Calculated properties

[r2SCAN shifted to the HSE06 gap] triclinic SrGeO₃ (strontium metagermanate) [P1̄, No. 2]: threshold energy for direct absorption of 1 per micrometer = 5.43 eV, theoretical E_onset − E_g = 0.18 eV, threshold energy for direct absorption of 10 per micrometer = 6.31 eV, linear absorption coefficient (direct transitions, 589 nm) = 0.00 per μm, maximum theoretical PV efficiency for a 0.5-micrometer-thick absorber (direct absorption only) = 0.0 %
[r2SCAN shifted to the HSE06 gap] rhombohedral Rb₂LiCu₃F₁₂ [R3̄m, No. 166]: threshold energy for direct absorption of 1 per micrometer = 3.04 eV, theoretical E_onset − E_g = 0.04 eV, threshold energy for direct absorption of 10 per micrometer = 3.04 eV, linear absorption coefficient (direct transitions, 589 nm) = 0.00 per μm, maximum theoretical PV efficiency for a 0.5-micrometer-thick absorber (direct absorption only) = 4.1 %
[r2SCAN+U shifted to the HSE06 gap] monoclinic Na₄Co₇(PO₄)₆ [Cm, No. 8]: threshold energy for direct absorption of 1 per micrometer = 4.93 eV, theoretical E_onset − E_g = 0.82 eV, threshold energy for direct absorption of 10 per micrometer = 6.24 eV, linear absorption coefficient (direct transitions, 589 nm) = 0.00 per μm, maximum theoretical PV efficiency for a 0.5-micrometer-thick absorber (direct absorption only) = 0.0 %
[r2SCAN shifted to the HSE06 gap] InMoO4F [C2/m]: threshold energy for direct absorption of 1 per micrometer = 5.57 eV, theoretical E_onset − E_g = 0.10 eV, threshold energy for direct absorption of 10 per micrometer = 5.80 eV, linear absorption coefficient (direct transitions, 589 nm) = 0.00 per μm, maximum theoretical PV efficiency for a 0.5-micrometer-thick absorber (direct absorption only) = 0.0 %
[r2SCAN+rVV10 shifted to the HSE06 gap] triclinic C₁₁H₁₂O₅S [P1̄, No. 2]: threshold energy for direct absorption of 1 per micrometer = 4.31 eV, theoretical E_onset − E_g = 0.20 eV, threshold energy for direct absorption of 10 per micrometer = 4.70 eV, linear absorption coefficient (direct transitions, 589 nm) = 0.00 per μm, maximum theoretical PV efficiency for a 0.5-micrometer-thick absorber (direct absorption only) = 0.0 %
[r2SCAN+rVV10 shifted to the HSE06 gap] triclinic C₁₁H₁₅N₃OS [P1̄, No. 2]: threshold energy for direct absorption of 1 per micrometer = 3.81 eV, theoretical E_onset − E_g = 0.08 eV, threshold energy for direct absorption of 10 per micrometer = 3.85 eV, linear absorption coefficient (direct transitions, 589 nm) = 0.00 per μm, maximum theoretical PV efficiency for a 0.5-micrometer-thick absorber (direct absorption only) = 0.3 %
[r2SCAN shifted to the HSE06 gap] hexagonal La₄MnOS₆ [P6₃mc, No. 186]: threshold energy for direct absorption of 1 per micrometer = 3.30 eV, theoretical E_onset − E_g = 0.15 eV, threshold energy for direct absorption of 10 per micrometer = 4.08 eV, linear absorption coefficient (direct transitions, 589 nm) = 0.00 per μm, maximum theoretical PV efficiency for a 0.5-micrometer-thick absorber (direct absorption only) = 2.1 %
[r2SCAN shifted to the HSE06 gap] rhombohedral ordered Na₀.₅Li₀.₅PdF₃ [R3, No. 146]: threshold energy for direct absorption of 1 per micrometer = 3.88 eV, theoretical E_onset − E_g = 0.09 eV, threshold energy for direct absorption of 10 per micrometer = 3.91 eV, linear absorption coefficient (direct transitions, 589 nm) = 0.00 per μm, maximum theoretical PV efficiency for a 0.5-micrometer-thick absorber (direct absorption only) = 0.1 %
[r2SCAN shifted to the HSE06 gap] tetragonal Ca₃Ta₂O₈ [I4₁/a, No. 88]: threshold energy for direct absorption of 1 per micrometer = 5.94 eV, theoretical E_onset − E_g = 0.08 eV, threshold energy for direct absorption of 10 per micrometer = 6.21 eV, linear absorption coefficient (direct transitions, 589 nm) = 0.00 per μm, maximum theoretical PV efficiency for a 0.5-micrometer-thick absorber (direct absorption only) = 0.0 %
[r2SCAN shifted to the HSE06 gap] monoclinic CuMg₂WO₆ [P2₁/c, No. 14]: threshold energy for direct absorption of 1 per micrometer = 3.49 eV, theoretical E_onset − E_g = 0.05 eV, threshold energy for direct absorption of 10 per micrometer = 3.53 eV, linear absorption coefficient (direct transitions, 589 nm) = 0.00 per μm, maximum theoretical PV efficiency for a 0.5-micrometer-thick absorber (direct absorption only) = 1.2 %
[r2SCAN shifted to the HSE06 gap] h-BN-type ZnO [P63/mmc]: threshold energy for direct absorption of 1 per micrometer = 2.82 eV, theoretical E_onset − E_g = 0.09 eV, threshold energy for direct absorption of 10 per micrometer = 3.90 eV, linear absorption coefficient (direct transitions, 589 nm) = 0.00 per μm, maximum theoretical PV efficiency for a 0.5-micrometer-thick absorber (direct absorption only) = 6.5 %
[r2SCAN shifted to the HSE06 gap] tetragonal ScGeSbO₆ [P4₂nm, No. 102]: threshold energy for direct absorption of 1 per micrometer = 4.48 eV, theoretical E_onset − E_g = 0.69 eV, threshold energy for direct absorption of 10 per micrometer = 5.49 eV, linear absorption coefficient (direct transitions, 589 nm) = 0.00 per μm, maximum theoretical PV efficiency for a 0.5-micrometer-thick absorber (direct absorption only) = 0.0 %
[r2SCAN+U+rVV10 shifted to the HSE06 gap] rhombohedral Rb₃CrBr₆ [R3̄c, No. 167]: threshold energy for direct absorption of 1 per micrometer = 3.33 eV, theoretical E_onset − E_g = 0.18 eV, threshold energy for direct absorption of 10 per micrometer = 3.55 eV, linear absorption coefficient (direct transitions, 589 nm) = 0.00 per μm, maximum theoretical PV efficiency for a 0.5-micrometer-thick absorber (direct absorption only) = 2.1 %
[r2SCAN+rVV10 shifted to the HSE06 gap] monoclinic C₁₆H₁₉BrN₂O₂ [P2₁, No. 4]: threshold energy for direct absorption of 1 per micrometer = 5.12 eV, theoretical E_onset − E_g = 0.92 eV, threshold energy for direct absorption of 10 per micrometer = 5.21 eV, linear absorption coefficient (direct transitions, 589 nm) = 0.00 per μm, maximum theoretical PV efficiency for a 0.5-micrometer-thick absorber (direct absorption only) = 0.0 %
[r2SCAN shifted to the HSE06 gap] rhombohedral ordered Nd₂Zr₁.₅Ti₀.₅O₇ [R3̄m, No. 166] (remark: 4f levels left out): threshold energy for direct absorption of 1 per micrometer = 5.05 eV, theoretical E_onset − E_g = 0.14 eV, threshold energy for direct absorption of 10 per micrometer = 5.20 eV, linear absorption coefficient (direct transitions, 589 nm) = 0.00 per μm, maximum theoretical PV efficiency for a 0.5-micrometer-thick absorber (direct absorption only) = 0.0 %
[r2SCAN+rVV10 shifted to the HSE06 gap] monoclinic CsICl₆ [C2/c, No. 15]: threshold energy for direct absorption of 1 per micrometer = 3.13 eV, theoretical E_onset − E_g = 0.13 eV, threshold energy for direct absorption of 10 per micrometer = 3.19 eV, linear absorption coefficient (direct transitions, 589 nm) = 0.00 per μm, maximum theoretical PV efficiency for a 0.5-micrometer-thick absorber (direct absorption only) = 3.0 %
[r2SCAN+U+rVV10 shifted to the HSE06 gap] tetragonal K₄Mn₃Cl₁₀ [I4/mmm, No. 139]: threshold energy for direct absorption of 1 per micrometer = 5.66 eV, theoretical E_onset − E_g = 0.22 eV, threshold energy for direct absorption of 10 per micrometer = 5.79 eV, linear absorption coefficient (direct transitions, 589 nm) = 0.00 per μm, maximum theoretical PV efficiency for a 0.5-micrometer-thick absorber (direct absorption only) = 0.0 %
[r2SCAN+rVV10 shifted to the HSE06 gap] monoclinic ScVTe₂O₈ [P2₁/c, No. 14]: threshold energy for direct absorption of 1 per micrometer = 4.01 eV, theoretical E_onset − E_g = 0.02 eV, threshold energy for direct absorption of 10 per micrometer = 4.54 eV, linear absorption coefficient (direct transitions, 589 nm) = 0.00 per μm, maximum theoretical PV efficiency for a 0.5-micrometer-thick absorber (direct absorption only) = 0.0 %
[r2SCAN shifted to the HSE06 gap] monoclinic ZnScF₅ [C2/c, No. 15]: threshold energy for direct absorption of 1 per micrometer = 8.46 eV, theoretical E_onset − E_g = 0.46 eV, threshold energy for direct absorption of 10 per micrometer = 8.72 eV, linear absorption coefficient (direct transitions, 589 nm) = 0.00 per μm, maximum theoretical PV efficiency for a 0.5-micrometer-thick absorber (direct absorption only) = 0.0 %
[r2SCAN shifted to the HSE06 gap] Ba11W4O23 [P1]: threshold energy for direct absorption of 1 per micrometer = 4.77 eV, theoretical E_onset − E_g = 0.19 eV, threshold energy for direct absorption of 10 per micrometer = 5.06 eV, linear absorption coefficient (direct transitions, 589 nm) = 0.00 per μm, maximum theoretical PV efficiency for a 0.5-micrometer-thick absorber (direct absorption only) = 0.0 %
[r2SCAN shifted to the HSE06 gap] NaAlOSe [Pmc21]: threshold energy for direct absorption of 1 per micrometer = 4.34 eV, theoretical E_onset − E_g = 0.34 eV, threshold energy for direct absorption of 10 per micrometer = 5.18 eV, linear absorption coefficient (direct transitions, 589 nm) = 0.00 per μm, maximum theoretical PV efficiency for a 0.5-micrometer-thick absorber (direct absorption only) = 0.0 %
[r2SCAN shifted to the HSE06 gap] monoclinic CsErP₂O₇ [P2₁/c, No. 14] (remark: 4f levels left out): threshold energy for direct absorption of 1 per micrometer = 8.14 eV, theoretical E_onset − E_g = 1.18 eV, threshold energy for direct absorption of 10 per micrometer = 8.54 eV, linear absorption coefficient (direct transitions, 589 nm) = 0.00 per μm, maximum theoretical PV efficiency for a 0.5-micrometer-thick absorber (direct absorption only) = 0.0 %
[r2SCAN+U+rVV10 shifted to the HSE06 gap] tetragonal MnSn₂Cl₆ [P4₂/mnm, No. 136]: threshold energy for direct absorption of 1 per micrometer = 3.79 eV, theoretical E_onset − E_g = 0.32 eV, threshold energy for direct absorption of 10 per micrometer = 3.93 eV, linear absorption coefficient (direct transitions, 589 nm) = 0.00 per μm, maximum theoretical PV efficiency for a 0.5-micrometer-thick absorber (direct absorption only) = 0.4 %
[r2SCAN shifted to the HSE06 gap] monoclinic MgSnSi₂O₆ [C2/c, No. 15]: threshold energy for direct absorption of 1 per micrometer = 4.40 eV, theoretical E_onset − E_g = 0.17 eV, threshold energy for direct absorption of 10 per micrometer = 4.54 eV, linear absorption coefficient (direct transitions, 589 nm) = 0.00 per μm, maximum theoretical PV efficiency for a 0.5-micrometer-thick absorber (direct absorption only) = 0.0 %
[r2SCAN shifted to the HSE06 gap] In2SiF6 [P63mc]: threshold energy for direct absorption of 1 per micrometer = 4.66 eV, theoretical E_onset − E_g = 0.00 eV, threshold energy for direct absorption of 10 per micrometer = 4.73 eV, linear absorption coefficient (direct transitions, 589 nm) = 0.00 per μm, maximum theoretical PV efficiency for a 0.5-micrometer-thick absorber (direct absorption only) = 0.0 %
[r2SCAN+rVV10 shifted to the HSE06 gap] PCl3 [Pnma]: threshold energy for direct absorption of 1 per micrometer = 4.90 eV, theoretical E_onset − E_g = 0.02 eV, threshold energy for direct absorption of 10 per micrometer = 5.09 eV, linear absorption coefficient (direct transitions, 589 nm) = 0.00 per μm, maximum theoretical PV efficiency for a 0.5-micrometer-thick absorber (direct absorption only) = 0.0 %
[r2SCAN+U shifted to the HSE06 gap] monoclinic BaNi(SeO₃)₂ [C2/c, No. 15]: threshold energy for direct absorption of 1 per micrometer = 3.75 eV, theoretical E_onset − E_g = 0.25 eV, threshold energy for direct absorption of 10 per micrometer = 4.06 eV, linear absorption coefficient (direct transitions, 589 nm) = 0.00 per μm, maximum theoretical PV efficiency for a 0.5-micrometer-thick absorber (direct absorption only) = 0.4 %
[r2SCAN+rVV10 shifted to the HSE06 gap] monoclinic KTlBeCl₄ [P2₁/m, No. 11]: threshold energy for direct absorption of 1 per micrometer = 5.83 eV, theoretical E_onset − E_g = 0.03 eV, threshold energy for direct absorption of 10 per micrometer = 5.94 eV, linear absorption coefficient (direct transitions, 589 nm) = 0.00 per μm, maximum theoretical PV efficiency for a 0.5-micrometer-thick absorber (direct absorption only) = 0.0 %
[r2SCAN shifted to the HSE06 gap] orthorhombic ordered Na₀.₅Li₀.₅YbF₄ [Cmcm, No. 63]: threshold energy for direct absorption of 1 per micrometer = 6.68 eV, theoretical E_onset − E_g = 0.03 eV, threshold energy for direct absorption of 10 per micrometer = 13.77 eV, linear absorption coefficient (direct transitions, 589 nm) = 0.00 per μm, maximum theoretical PV efficiency for a 0.5-micrometer-thick absorber (direct absorption only) = 0.0 %
[r2SCAN+rVV10 shifted to the HSE06 gap] triclinic C₉H₉NO₂S [P1̄, No. 2]: threshold energy for direct absorption of 1 per micrometer = 5.29 eV, theoretical E_onset − E_g = 0.06 eV, threshold energy for direct absorption of 10 per micrometer = 5.33 eV, linear absorption coefficient (direct transitions, 589 nm) = 0.00 per μm, maximum theoretical PV efficiency for a 0.5-micrometer-thick absorber (direct absorption only) = 0.0 %
[r2SCAN shifted to the HSE06 gap] monoclinic KAu₂F₇ [C2/c, No. 15]: threshold energy for direct absorption of 1 per micrometer = 4.23 eV, theoretical E_onset − E_g = 0.14 eV, threshold energy for direct absorption of 10 per micrometer = 4.79 eV, linear absorption coefficient (direct transitions, 589 nm) = 0.00 per μm, maximum theoretical PV efficiency for a 0.5-micrometer-thick absorber (direct absorption only) = 0.0 %
[r2SCAN shifted to the HSE06 gap] RaAlSi5O2N7 [P1]: threshold energy for direct absorption of 1 per micrometer = 5.92 eV, theoretical E_onset − E_g = 0.79 eV, threshold energy for direct absorption of 10 per micrometer = 6.34 eV, linear absorption coefficient (direct transitions, 589 nm) = 0.00 per μm, maximum theoretical PV efficiency for a 0.5-micrometer-thick absorber (direct absorption only) = 0.0 %